Computed values

| Crystal | Symmetry | Functional | Result |
|---|---|---|---|
| BaAlF5 | C2/c | r²SCAN | electric field gradient Vzz at Ba 5.37 ×10²¹ V/m²; ηQ(Ba) 0.90; magnitude of CQ(Ba) 30.6 MHz; highest Ba NQR frequency 17.3 MHz; electric field gradient Vzz at Al 2.67 ×10²¹ V/m²; ηQ(Al) 0.04 |
| BiMgCoO₅ (bismuth magnesium cobalt oxide) | P2₁/c | r2SCAN+U | electric field gradient Vzz at Bi -21.0 ×10²¹ V/m²; ηQ(Bi) 0.51; magnitude of CQ(Bi) 214 MHz; highest Bi NQR frequency 34.9 MHz; electric field gradient Vzz at Mg 0.93 ×10²¹ V/m²; ηQ(Mg) 0.90 |
| Na₃Ta₂NbN₆ (sodium tantalum niobium nitride) | C2/m | r²SCAN | electric field gradient Vzz at Ta 6.17 ×10²¹ V/m²; ηQ(Ta) 0.00; magnitude of CQ(Ta) 473 MHz; highest Ta NQR frequency 101 MHz; electric field gradient Vzz at Nb 2.40 ×10²¹ V/m²; ηQ(Nb) 0.01 |
| CoFeO(PO₄) | Pnma | r2SCAN+U | electric field gradient Vzz at Co -9.48 ×10²¹ V/m²; ηQ(Co) 0.28; magnitude of CQ(Co) 96.3 MHz; highest Co NQR frequency 20.5 MHz; electric field gradient Vzz at Fe -7.99 ×10²¹ V/m²; ηQ(Fe) 0.18 |
| SrMg7Al5 | Imm2 | r²SCAN | electric field gradient Vzz at Sr -1.49 ×10²¹ V/m²; ηQ(Sr) 0.03; magnitude of CQ(Sr) 11.0 MHz; highest Sr NQR frequency 1.83 MHz |
| Na₂SrZn₂S₄ (sodium strontium zinc sulfide) | C2/m | r²SCAN | electric field gradient Vzz at Na 1.09 ×10²¹ V/m²; ηQ(Na) 0.11; magnitude of CQ(Na) 2.74 MHz; highest Na NQR frequency 1.37 MHz; electric field gradient Vzz at Sr 5.79 ×10²¹ V/m²; ηQ(Sr) 0.53 |
| Hf₅Ru₄In intermetallic | P4/mmm | r²SCAN | electric field gradient Vzz at In -6.96 ×10²¹ V/m²; ηQ(In) 0.00; magnitude of CQ(In) 130 MHz; highest In NQR frequency 21.7 MHz |
| Cs₂NaVS₄ (cesium sodium vanadium sulfide) | P2₁/m | r2SCAN+rVV10 | electric field gradient Vzz at Na 0.61 ×10²¹ V/m²; ηQ(Na) 0.45; magnitude of CQ(Na) 1.53 MHz; highest Na NQR frequency 0.790 MHz; electric field gradient Vzz at V -0.72 ×10²¹ V/m²; ηQ(V) 0.69 |
| La₃RuGa₃Ge₂ (lanthanum ruthenium gallium germanide) | P6̄2m | r²SCAN | electric field gradient Vzz at Ge -13.3 ×10²¹ V/m²; ηQ(Ge) 0.00; magnitude of CQ(Ge) 63.2 MHz; highest Ge NQR frequency 10.5 MHz |
| CaRh₂GaP (calcium rhodium gallium phosphide) | I4mm | r²SCAN | electric field gradient Vzz at Ca -2.19 ×10²¹ V/m²; ηQ(Ca) 0.00; magnitude of CQ(Ca) 2.16 MHz; highest Ca NQR frequency 0.464 MHz; electric field gradient Vzz at Rh -0.74 ×10²¹ V/m²; ηQ(Rh) 0.54 |
| K₂PbMgCl₆ (potassium lead magnesium chloride) | P2₁/c | r2SCAN+rVV10 | electric field gradient Vzz at Mg 0.195 ×10²¹ V/m²; ηQ(Mg) 0.65; magnitude of CQ(Mg) 0.940 MHz; highest Mg NQR frequency 0.264 MHz |
| HfCrIn₅ intermetallic | P4/mmm | r²SCAN | electric field gradient Vzz at Hf -4.36 ×10²¹ V/m²; ηQ(Hf) 0.00; magnitude of CQ(Hf) 355 MHz; highest Hf NQR frequency 76.1 MHz |
| Ba2MnAlS5 | Cmc21 | r2SCAN+rVV10 | electric field gradient Vzz at Mn 2.88 ×10²¹ V/m²; ηQ(Mn) 0.73; magnitude of CQ(Mn) 23.0 MHz; highest Mn NQR frequency 6.37 MHz; electric field gradient Vzz at Al -1.65 ×10²¹ V/m²; ηQ(Al) 0.03 |
| Na₃GdBr₆ (sodium gadolinium bromide) | P2₁/c | r2SCAN+rVV10 | electric field gradient Vzz at Gd -2.23 ×10²¹ V/m²; ηQ(Gd) 0.55; magnitude of CQ(Gd) 68.6 MHz; highest Gd NQR frequency 36.0 MHz |
| Y₂VB₆ (yttrium vanadium boride) | P6/mmm | r²SCAN | electric field gradient Vzz at Y -1.76 ×10²¹ V/m²; ηQ(Y) 0.00; electric field gradient Vzz at V 3.25 ×10²¹ V/m²; ηQ(V) 0.00; magnitude of CQ(V) 4.08 MHz; highest V NQR frequency 0.874 MHz |
| CsCaInO₃ (cesium calcium indium oxide) | Cmcm | r²SCAN | electric field gradient Vzz at Cs 19.1 ×10²¹ V/m²; ηQ(Cs) 0.02; magnitude of CQ(Cs) 1.59 MHz; highest Cs NQR frequency 0.340 MHz; electric field gradient Vzz at Ca -0.61 ×10²¹ V/m²; ηQ(Ca) 0.86 |
| RbTlVCl₄ (rubidium thallium vanadium chloride) | I4mm | r2SCAN+U+rVV10 | electric field gradient Vzz at Rb -1.01 ×10²¹ V/m²; ηQ(Rb) 0.00; magnitude of CQ(Rb) 3.27 MHz; highest Rb NQR frequency 1.63 MHz; electric field gradient Vzz at Tl -2.40 ×10²¹ V/m²; ηQ(Tl) 0.00 |
| K₃AsSe₃ | P2₁3 | r2SCAN+rVV10 | electric field gradient Vzz at As -15.9 ×10²¹ V/m²; ηQ(As) 0.00; magnitude of CQ(As) 120 MHz; highest As NQR frequency 60.0 MHz; electric field gradient Vzz at Se 39.6 ×10²¹ V/m²; ηQ(Se) 0.10 |
| Mn₃OF₅ | P2/m | r2SCAN+U | electric field gradient Vzz at O -10.1 ×10²¹ V/m²; ηQ(O) 0.03; magnitude of CQ(O) 6.27 MHz; highest O NQR frequency 1.88 MHz |
| BeSnSb₂ (beryllium tin antimonide) | I4̄2d | r2SCAN+rVV10 | electric field gradient Vzz at Be -0.043 ×10²¹ V/m²; ηQ(Be) 0.00; magnitude of CQ(Be) 0.055 MHz; highest Be NQR frequency 0.027 MHz; electric field gradient Vzz at Sn 0.90 ×10²¹ V/m²; ηQ(Sn) 0.00 |
| zirconium tungsten molybdate (ZrWMoO₈) | R3 | r²SCAN | electric field gradient Vzz at W 19.6 ×10²¹ V/m²; ηQ(W) 0.17; electric field gradient Vzz at Mo 8.05 ×10²¹ V/m²; ηQ(Mo) 0.15; magnitude of CQ(Mo) 4.28 MHz; highest Mo NQR frequency 1.28 MHz |
| RaSrMgSb₂ (radium strontium magnesium antimonide) | Cmc2₁ | r2SCAN+rVV10 | electric field gradient Vzz at Mg -0.74 ×10²¹ V/m²; ηQ(Mg) 0.93; magnitude of CQ(Mg) 3.57 MHz; highest Mg NQR frequency 0.954 MHz |
| LaMgPdSn2 | I-4m2 | r²SCAN | electric field gradient Vzz at La 3.50 ×10²¹ V/m²; ηQ(La) 0.00; magnitude of CQ(La) 17.4 MHz; highest La NQR frequency 3.73 MHz; electric field gradient Vzz at Mg -0.47 ×10²¹ V/m²; ηQ(Mg) 0.00 |
| LaHBrF | R3̄m | r2SCAN+rVV10 | electric field gradient Vzz at F 0.62 ×10²¹ V/m²; ηQ(F) 0.00 |